Zr4Ru3Rh (space group #38); PET-OMAD-S (machine-learned potential) (remark: doubtful: the cell and its end members may not have kept one structure); ZrRh–ZrRu mixing energy (Cmcm endmembers as reference): 3.665 meV/atom
Zr2RuRh (space group Amm2); DFT (LDA) (remark: doubtful: it includes the strain energy of another functional's geometry); ZrRh–ZrRu mixing energy (Cmcm endmembers as reference): -20.74 meV/atom